Within r2SCAN, inverse spinel Zn2SnO4 (Imma, #74) (at a temperature of 300 K) is found to have a cubic forces at classical thermal displacements percent of harmonic of 16, a four phonon percent of heat carrying phonons scattering of 7 and a tunnelling percent of conductivity of 3. Within r2SCAN, SrGe(BO3)2 (R-3, #148) (at a temperature of 600 K) is found to have a cubic forces at classical thermal displacements percent of harmonic of 18, a four phonon percent of heat carrying phonons scattering of 11 and a tunnelling percent of conductivity of 9. Sr2CuO2Cl (R-3m, #166) (at a temperature of 300 K) was studied in r2SCAN, where its cubic forces at classical thermal displacements percent of harmonic equals 21, its four phonon percent of heat carrying phonons scattering equals 13 and its tunnelling percent of conductivity equals 3. ZnInGaTe4 (I-4, #82) (at a temperature of 600 K) was studied in r2SCAN+rVV10, where its cubic forces at classical thermal displacements percent of harmonic equals 28, its four phonon percent of heat carrying phonons scattering equals 16 and its tunnelling percent of conductivity equals 4. Within r2SCAN, Ca3Al3N5 (P-1, #2) (at a temperature of 600 K) is found to have a cubic forces at classical thermal displacements percent of harmonic of 19, a four phonon percent of heat carrying phonons scattering of 16 and a tunnelling percent of conductivity of 29. Mg14NiCoO16 (Pmmm, #47) (at a temperature of 600 K) was studied in r2SCAN+U, where its cubic forces at classical thermal displacements percent of harmonic equals 19 and its four phonon percent of heat carrying phonons scattering equals 9. Within r2SCAN+rVV10, Ga3AlSb4 (P-43m, #215) (at a temperature of 600 K) is found to have a cubic forces at classical thermal displacements percent of harmonic of 24, a four phonon percent of heat carrying phonons scattering of 35 and a tunnelling percent of conductivity of 1. ZnRuO4 (P2/c, #13) (at a temperature of 600 K) was studied in r2SCAN, where its cubic forces at classical thermal displacements percent of harmonic equals 23, its four phonon percent of heat carrying phonons scattering equals 13 and its tunnelling percent of conductivity equals 19.